Task: estimate the LDA result for La2Se3 (P21/m).
Answer: calculated widest gap near the Fermi level 0.704 eV and calculated gap between filled and empty levels 0.704 eV
In the lab, La2Se3 (I-43d) shows a band gap of 2.3 eV.